Task: estimate the DFT (LDA) result for FeGa (space group No. 221).
Answer: bulk elastic modulus 219 GPa